Calculated properties

Formula  Case  Theory  Remark  Result
a-Al2O3 with a surface OH coverage of 7.2 per nm²  reaction O-H* + WCl5 → O-WCl4* + HCl at a full inhibitor layer of bis(dimethylamino)dimethylsilane (bound by SiMe2(NMe2)2 + H* → SiC4H12N* + C2H7N; 1.8 per nm²), supercell area of 1.11 nm²  rev-vdW-DF2//r²SCAN+rVV10  not checked against measurements; one patch of a glass that a learned potential made; the slab has a lower form; the top may be a constrained point on the way into the layer  saddle-point energy relative to the isolated reactants -0.22 eV; ΔE‡ shift of the TS level by the inhibitor (inhibited − uninhibited, best site on each) 0.99 eV
bare (110) face of tungsten  reaction MoCl5 → MoCl4* + Cl* at a full inhibitor layer of butylamine (bound by BuNH2 → C4H10N* + ½ H2; 6.1 per nm²), less one molecule per cell,, supercell area of 1.48 nm²  optB88-vdW//r²SCAN+rVV10  not checked against measurements; other bonds change too; the inhibitors move aside, over an unknown barrier; the top may be a constrained point on the way into the layer  saddle-point energy relative to the isolated reactants -0.64 eV; ΔE‡ shift of the TS level by the inhibitor (inhibited − uninhibited, best site on each) 5.35 eV
a-SiO2 (normal density, bond-switching model)  reaction Si-O + H2O → Si-OH + H-O of one molecule with one Si-O bond, one site picked for a low-lying product, d(Si–O) = 1.64 Å, ∠Si–O–Si = 143°, attacked Si bound to 4 O, leaving O to 2 Si  rev-vdW-DF2 on r²SCAN+rVV10 geometries  barely checked against measurements; the glass is a bond-switching model; probably about 0.2 eV too low, to judge by coupled cluster on molecules  energy of the transition state with respect to the separated reactants (free molecule and glass) 0.77 eV; ΔE‡ relative to the molecule's lowest minimum beside the bond 0.95 eV
bare (111) face of copper  reaction [C5H7O2]* + Zr(NMe2)4 → NMe2* + [C5H7O2]Zr(NMe2)3* (Zr(NMe2)4 = tetrakis(dimethylamido)zirconium) at a full inhibitor layer of acetylacetone (enol) (bound by Hacac → C5H7O2* + ½ H2; 2.7 per nm²), less one molecule per cell,, supercell area of 1.48 nm²  r²SCAN+rVV10  not checked against measurements; from a constrained structure, not a true saddle  saddle-point energy relative to the isolated reactants -1.36 eV
wurtzite CoO(0001) with 5.7 bridging OH per nm² (a model of cobalt's native oxide)  reaction O-H* + Ru(EtCp)2 → O-Ru(EtCp)* + EtCpH (Ru(EtCp)2 = bis(ethylcyclopentadienyl)ruthenium) at a full inhibitor layer of acetic acid (bound by AcOH + OH* → C2H3O2* + H2O; 5.7 per nm²), less one molecule per cell,, 1.40 nm² cell  HSE06-D3(BJ)//r²SCAN+rVV10  not checked against measurements; from a constrained structure, not a true saddle  saddle-point energy relative to the isolated reactants 3.38 eV; reaction barrier from the adsorbed state 4.18 eV; ΔE‡ shift of the TS level by the inhibitor (inhibited − uninhibited, best site on each) 2.20 eV
bare Co(0001)  reaction Hf(NMe2)4 → Hf(NMe2)3* + NMe2* (Hf(NMe2)4 = tetrakis(dimethylamido)hafnium) at a full inhibitor layer of aniline (bound by aniline → C6H6N* + ½ H2; 2.0 per nm²), 1.47 nm² cell  r²SCAN+rVV10  not checked against measurements; the inhibitors move aside, over an unknown barrier  saddle-point energy relative to the isolated reactants -0.07 eV; reaction barrier from the adsorbed state 0.81 eV; reaction energy with the products still adsorbed, referenced to the separated reactants -0.82 eV
a-Ta2O5  reaction Ta-O + H2O → Ta-OH + H-O of one molecule with one Ta-O bond, one site picked for a low-lying product, d(Ta–O) = 1.92 Å, ∠Ta–O–Ta = 143°, attacked Ta bound to 6 O, leaving O to 2 Ta  rev-vdW-DF2 on r²SCAN+rVV10 geometries  barely checked against measurements; a learned potential made the glass; probably about 0.2 eV too low, to judge by coupled cluster on molecules; the search is unsure in glasses with a metal; the attacked bond doesn't fully break  energy of the transition state with respect to the separated reactants (free molecule and glass) 0.52 eV
hydrogenated amorphous SiCN with 39 atomic percent hydrogen (simulated as Si36N22C28H54)  reaction Si-CH3 + H2O → Si-OH + CH4 of one molecule with one Si-CH3 bond, representative scissile bond of 1.86 Å, attacked Si center bearing 2 N and 2 C, departing C bearing 3 H and 1 Si, angled 110°, 110° and 113° from that bond  rev-vdW-DF2 on r²SCAN+rVV10 geometries  barely checked against measurements; the glass is a bond-switching model; probably about 0.2 eV too low, to judge by coupled cluster on molecules  energy of the transition state with respect to the separated reactants (free molecule and glass) 1.74 eV; ΔE‡ relative to the molecule's lowest minimum beside the bond 2.21 eV
amorphous Si3N4 with 4.3×10¹⁴ cm⁻² NH2 and 4.3×10¹⁴ cm⁻² NH  reaction N-H* + Ru(acac)3 → N-Ru(acac)2* + Hacac (Ru(acac)3 = tris(acetylacetonato)ruthenium) at a full inhibitor layer of acetic acid (bound by AcOH + NH2* → C2H3O2* + NH3; 4.3 per nm²), less one molecule per cell,, supercell area of 1.16 nm²  rev-vdW-DF2//r²SCAN+rVV10  not checked against measurements; from a constrained structure, not a true saddle; its edge-sharing tetrahedra may be unusually reactive; one patch of a glass that a learned potential made; the slab has a lower form  saddle-point energy relative to the isolated reactants 1.74 eV; reaction barrier from the adsorbed state 2.80 eV; ΔE‡ shift of the TS level by the inhibitor (inhibited − uninhibited, best site on each) 1.14 eV
TiN (100), bare  reaction Mo(MeCp)(CO)2(NO) → Mo(MeCp)(CO)2(NO)* (between the inhibitors; Mo(MeCp)(CO)2(NO) = dicarbonyl(methylcyclopentadienyl)(nitrosyl)molybdenum) at a full inhibitor layer of bis(dimethylamino)dimethylsilane (bound by SiMe2(NMe2)2 → SiC4H12N* + C2H6N*; 1.1 per nm²), supercell area of 1.78 nm²  optB88-vdW//r²SCAN+rVV10  not checked against measurements; its electronic state is in doubt; the top may be a constrained point on the way into the layer  saddle-point energy relative to the isolated reactants -0.27 eV; reaction barrier from the adsorbed state 1.10 eV
low-k organosilicate glass (SiCOH) with a 1:1 CH3:Si ratio (Si22C22O33H66 supercell)  reaction Si-O + HBr → Si-Br + H-O of one molecule with one Si-O bond, at one 1.64 Å bond picked for a low transition state, with the attacked Si bonded to O at 1.62, O at 1.64, O at 1.65 and C at 1.84 Å, and the leaving O to 2 Si at an angle of 127° to the bond  PBE0-D3(BJ) on r²SCAN+rVV10 geometries  barely checked against measurements; the glass is a bond-switching model; probably about 0.2 eV too low, to judge by coupled cluster on molecules  energy of the transition state with respect to the separated reactants (free molecule and glass) 0.72 eV; ΔE‡ relative to the molecule's lowest minimum beside the bond 1.23 eV
a-HfO2 with a surface OH coverage of 6.7 per nm²  reaction Hf(NMe2)4 → HfC8H24N4(H)* (in which the surface's O-H bond parts, with what it took from the surface in brackets; Hf(NMe2)4 = tetrakis(dimethylamido)hafnium) at a full inhibitor layer of trichloro(propyl)silane (bound by Si(nPr)Cl3 + H* → SiC3H7Cl2* + HCl; 2.5 per nm²), supercell area of 1.19 nm²  rev-vdW-DF2//r²SCAN+rVV10  not checked against measurements; one patch of a glass that a learned potential made  saddle-point energy relative to the isolated reactants -0.23 eV; reaction barrier from the adsorbed state 0.53 eV; ΔE‡ shift of the TS level by the inhibitor (inhibited − uninhibited, best site on each) 1.64 eV; reaction energy with the products still adsorbed, referenced to the separated reactants -0.50 eV